{"compound": "H-terminated Ge(001)-(2×1)", "system": "reaction GeH4(g) + H* → GeH3* + H2(g) (exchange with a surface group; the molecule's Ge atom gives one of its own H atoms to the leaving group, and takes the surface's) at a surface Sn atom next to Ge, 2.56 nm² cell", "method": "r²SCAN+rVV10", "lower bound on the magnitude of the imaginary frequency at the transition state [1/cm]": 1145}
{"compound": "bare α-Al2O3(0001)", "system": "reaction SiH2(NEt2)2 → SiH2(NEt2)* + NEt2* (dissociative adsorption), 1.37 nm² cell", "method": "r²SCAN+rVV10", "remark": "the saddle may be that of another motion; so low a frequency is only rough", "transition-state ν_imag (lower bound) [1/cm]": 134}
{"compound": "amorphous SiO2 surface bearing 1.4 free OH groups per square nanometer", "system": "etch step (*O)SiF3 + HF(g) → *OH + SiF4(g) (HF breaking the last Si-O back bond, with a neighbouring group of the surface as the proton's relay; once the site has reacted with 2 HF), at the Si that starts bonded to F at 1.56, F at 1.57, F at 1.58 and O at 1.59 Å, whose 1.59 Å bond breaks, 1.45 nm² cell", "method": "r²SCAN+rVV10", "remark": "one patch of a glass that a learned potential made; one site of one small amorphous model; the saddle covers only a later part of the step; the surface is metastable, as it has a lower form", "transition-state imaginary frequency ν‡ (lower limit) [1/cm]": 1248}
{"compound": "β-Si3N4(0001) surface with 6.0 OH groups and 6.0 NH groups per nm²", "system": "etch step (*N)2Si(OH)2 + H2O(g) + H2O(g) → (*N)Si(OH)3 + *NH + H2O(g) (H2O breaking the Si-N back bond, with a second H2O as the proton's relay; once the site has reacted with 1 H2O; the site also has a dative bond to *NH2), 1.50 nm² cell", "method": "r²SCAN+rVV10", "remark": "the saddle covers only part of the step; the surface is metastable, as it has a lower form", "transition-state imaginary frequency ν‡ (lower limit) [1/cm]": 902}
{"compound": "hydroxylated monoclinic HfO2 (-111) with terminal and bridging OH densities of 2.3 and 2.3 nm⁻² respectively", "system": "reaction O-TiCl3* + H2O → O-TiCl2(OH)* + HCl (co-reactant's ligand exchange; following O-H* + TiCl4 → O-TiCl3* + HCl; the grafted Ti is bonded to two O of the surface), 1.31 nm² cell", "method": "r²SCAN+rVV10", "remark": "the saddle covers only part of the step; so low a frequency is only rough", "transition-state ν_imag (lower bound) [1/cm]": 95}
{"compound": "a-Ta2O5 (4.7 OH/nm²)", "system": "etch step *Ta + *OH + HBr(g) → *Ta-Br + H2O(g) (HBr turning OH into H2O), at a site with one Ta that starts bonded to O at 1.86, O at 1.90, O at 1.93, O at 1.97, O at 2.16 and O at 2.17 Å, 1.27 nm² cell", "method": "r²SCAN+rVV10", "remark": "one patch of a glass that a learned potential made; the saddle covers only a later part of the step; the surface is metastable, as it has a lower form; so low a frequency is only rough", "transition-state imaginary frequency ν‡ (lower limit) [1/cm]": 57}
{"compound": "hydrogen-passivated Si0.5Ge0.5(100)-2×1 surface with a single H bonded to every dimer atom", "system": "etch step (*Ge)(*Si)Si(OH)2 + H2O(g) + H2O(g) → (*Si)Si(OH)3 + *GeH + H2O(g) (H2O breaking the Si-Ge back bond, with a second H2O as the proton's relay; once the site has reacted with 1 H2O), at the Si that starts bonded to O at 1.64, O at 1.65, Si at 2.36 and Ge at 2.40 Å, whose 2.40 Å bond breaks, 1.22 nm² cell", "method": "r²SCAN+rVV10", "remark": "one random arrangement of the alloy; so low a frequency is only rough", "transition-state imaginary frequency ν‡ (lower limit) [1/cm]": 77}
{"compound": "H-terminated Ge(111) (one H per surface Ge atom)", "system": "etch step (*Ge)2Ge(OH)2 + H2O(g) + H2O(g) → (*Ge)Ge(OH)3 + *GeH + H2O(g) (H2O breaking the Ge-Ge back bond, with a second H2O as the proton's relay; once the site has reacted with 1 H2O), 1.25 nm² cell", "method": "r²SCAN+rVV10", "transition-state imaginary frequency ν‡ (lower limit) [1/cm]": 899}